DFT results

Q: What does r2SCAN+rVV10 give for amorphous Ge14Te36Se25S25 (remark: a learned potential made the glass)?
A: The specific heat capacity in the harmonic approximation at 500 K is 0.290 J g⁻¹ K⁻¹ and the specific heat capacity in the harmonic approximation at 600 K is 0.293 J g⁻¹ K⁻¹.

Task: estimate the r2SCAN+rVV10 result for amorphous Sn47Zn39In8Ge6 oxide (remark: a learned potential made the glass).
Answer: specific heat capacity in the harmonic approximation at 100 K 0.182 J g⁻¹ K⁻¹, specific heat capacity in the harmonic approximation at 150 K 0.265 J g⁻¹ K⁻¹, specific heat capacity in the harmonic approximation at 200 K 0.329 J g⁻¹ K⁻¹, specific heat capacity in the harmonic approximation at 250 K 0.377 J g⁻¹ K⁻¹, specific heat capacity in the harmonic approximation at 300 K 0.411 J g⁻¹ K⁻¹ and specific heat capacity in the harmonic approximation at 400 K 0.456 J g⁻¹ K⁻¹

Q: What does r2SCAN+rVV10 give for amorphous Ge32Sb16Te21Se31 (remark: a learned potential made the glass)?
A: The specific heat capacity in the harmonic approximation at 500 K is 0.262 J g⁻¹ K⁻¹ and the specific heat capacity in the harmonic approximation at 600 K is 0.263 J g⁻¹ K⁻¹.

Task: estimate the DFT (r2SCAN) result for amorphous W71Al29 (remark: a learned potential made the glass; some cells are partly ordered).
Answer: specific heat capacity in the harmonic approximation at 100 K 0.109 J g⁻¹ K⁻¹, specific heat capacity in the harmonic approximation at 150 K 0.137 J g⁻¹ K⁻¹, specific heat capacity in the harmonic approximation at 200 K 0.153 J g⁻¹ K⁻¹, specific heat capacity in the harmonic approximation at 250 K 0.161 J g⁻¹ K⁻¹, specific heat capacity in the harmonic approximation at 300 K 0.166 J g⁻¹ K⁻¹ and specific heat capacity in the harmonic approximation at 400 K 0.172 J g⁻¹ K⁻¹

Task: estimate the r2SCAN+rVV10 result for amorphous (SiO2)0.92(ZrO2)0.08 (remark: a learned potential made the glass).
Answer: specific heat capacity in the harmonic approximation at 500 K 0.904 J g⁻¹ K⁻¹ and specific heat capacity in the harmonic approximation at 600 K 0.964 J g⁻¹ K⁻¹

Q: What does r2SCAN+rVV10 give for amorphous Ge40Sb9Te51 (remark: a learned potential made the glass)?
A: The specific heat capacity in the harmonic approximation at 100 K is 0.189 J g⁻¹ K⁻¹, the specific heat capacity in the harmonic approximation at 150 K is 0.213 J g⁻¹ K⁻¹, the specific heat capacity in the harmonic approximation at 200 K is 0.223 J g⁻¹ K⁻¹, the specific heat capacity in the harmonic approximation at 250 K is 0.228 J g⁻¹ K⁻¹, the specific heat capacity in the harmonic approximation at 300 K is 0.231 J g⁻¹ K⁻¹ and the specific heat capacity in the harmonic approximation at 400 K is 0.233 J g⁻¹ K⁻¹.

Task: estimate the r2SCAN+rVV10 result for amorphous Y0.55Hf0.45O1.109N0.41 (remark: a learned potential made the glass).
Answer: specific heat capacity in the harmonic approximation at 500 K 0.374 J g⁻¹ K⁻¹ and specific heat capacity in the harmonic approximation at 600 K 0.384 J g⁻¹ K⁻¹

Q: What does r2SCAN+rVV10 give for amorphous Si0.6Al0.25B0.15O0.863N0.625 (remark: a learned potential made the glass)?
A: The specific heat capacity in the harmonic approximation at 500 K is 1.01 J g⁻¹ K⁻¹ and the specific heat capacity in the harmonic approximation at 600 K is 1.08 J g⁻¹ K⁻¹.